When trigonal Zn2Fe2Tc2O9 (No. 165) is calculated with r²SCAN, the density is 6.15 g/cm³, the energy above competing phases is 39 meV/atom and the cohesive energy is 4.98 eV/atom. When La2Mn4GeSiC2 (Amm2) is calculated with r²SCAN, the density is 6.26 g/cm³, the energy above competing phases is 54 meV/atom, the cohesive energy is 4.85 eV/atom and the states at Fermi level is 0.45 per eV per atom. We ran r2SCAN+rVV10 on orthorhombic Zn2CrS4 (No. 31) and found that its density is 4.05 g/cm³, its energy above competing phases is 115 meV/atom and its cohesive energy is 3.62 eV/atom. We ran r²SCAN on tetragonal BaZnPtTe3 (No. 129) and found that its density is 6.88 g/cm³, its energy above competing phases is 200 meV/atom, its cohesive energy is 3.51 eV/atom and its states at Fermi level is 0.22 per eV per atom. We ran r2SCAN+rVV10 on monoclinic GaSn3As5 (No. 8) and found that its density is 6.34 g/cm³, its energy above competing phases is 23 meV/atom, its cohesive energy is 3.33 eV/atom and its states at Fermi level is 0.25 per eV per atom. When Ba2MnO4 (I4/mmm) is calculated with r2SCAN+U, the density is 6.38 g/cm³ and the energy above competing phases is 27 meV/atom. When monoclinic ScSiBi4 (No. 13) is calculated with r2SCAN+rVV10, the density is 8.41 g/cm³, the energy above competing phases is 84 meV/atom, the cohesive energy is 3.42 eV/atom and the states at Fermi level is 0.35 per eV per atom. When tetragonal ScGa5As (No. 119) is calculated with r²SCAN, the density is 5.78 g/cm³, the energy above competing phases is 121 meV/atom, the cohesive energy is 3.35 eV/atom and the states at Fermi level is 0.26 per eV per atom. When monoclinic SrMo2O6 (No. 11) is calculated with r²SCAN, the density is 4.77 g/cm³, the energy above competing phases is 266 meV/atom, the cohesive energy is 5.63 eV/atom and the states at Fermi level is 0.21 per eV per atom. We ran r²SCAN on orthorhombic Ti2Nb3Fe10Sn5 (No. 71) and found that its density is 8.61 g/cm³, its energy above competing phases is 58 meV/atom, its cohesive energy is 4.65 eV/atom and its states at Fermi level is 0.53 per eV per atom. We ran r2SCAN+U on LaMnF6 (Pnma) and found that its density is 4.82 g/cm³ and its energy above competing phases is 45 meV/atom. We ran r2SCAN+U on monoclinic BaCoInO4 (No. 11) and found that its density is 5.59 g/cm³ and its energy above competing phases is 49 meV/atom. When monoclinic Sc2InN3 (No. 12) is calculated with r²SCAN, the density is 5.79 g/cm³, the energy above competing phases is 91 meV/atom and the cohesive energy is 5.53 eV/atom. When CuWO3 (Cmmm) is calculated with r²SCAN, the density is 7.49 g/cm³, the energy above competing phases is 99 meV/atom, the cohesive energy is 5.83 eV/atom and the states at Fermi level is 0.22 per eV per atom. When rhombohedral RhPd2 (No. 166) is calculated with r²SCAN, the density is 11.85 g/cm³, the energy above competing phases is 82 meV/atom, the cohesive energy is 4.47 eV/atom and the states at Fermi level is 1.36 per eV per atom. We ran r²SCAN on hexagonal TiTa2W2B4C3 (No. 187) and found that its density is 12.13 g/cm³, its energy above competing phases is 35 meV/atom, its cohesive energy is 7.63 eV/atom and its states at Fermi level is 0.10 per eV per atom. We ran PBEsol on antiperovskite Mn3GaC (No. 221) and found that its density is 7.70 g/cm³, its energy above competing phases is 21 meV/atom and its states at Fermi level is 0.64 per eV per atom. We ran r²SCAN on monoclinic Pt12(BF4)(PO4)(SO4)10 (No. 3) and found that its density is 5.87 g/cm³, its energy above competing phases is 54 meV/atom and its cohesive energy is 4.37 eV/atom. We ran r2SCAN+rVV10 on triclinic Mg2SnMoSe6 (No. 2) and found that its density is 5.23 g/cm³, its energy above competing phases is 67 meV/atom, its cohesive energy is 3.81 eV/atom and its states at Fermi level is 0.02 per eV per atom. When tetragonal CdTh5Se4 (No. 87) is calculated with r2SCAN+rVV10, the density is 9.73 g/cm³, the cohesive energy is 5.76 eV/atom and the states at Fermi level is 0.76 per eV per atom. We ran r²SCAN on orthorhombic Ge2Si (No. 63) and found that its density is 4.40 g/cm³, its energy above competing phases is 21 meV/atom and its cohesive energy is 4.12 eV/atom. When V5Pd4Au6 (C2/m) is calculated with r²SCAN, the density is 13.15 g/cm³, the energy above competing phases is 17 meV/atom, the cohesive energy is 4.24 eV/atom and the states at Fermi level is 0.54 per eV per atom. We ran r²SCAN on orthorhombic CaTcO3 (No. 62) and found that its density is 5.33 g/cm³, its energy above competing phases is -55 meV/atom and its cohesive energy is 5.80 eV/atom. We ran r2SCAN+rVV10 on orthorhombic CuAuSe (No. 57) and found that its density is 9.51 g/cm³, its energy above competing phases is 27 meV/atom and its cohesive energy is 3.65 eV/atom.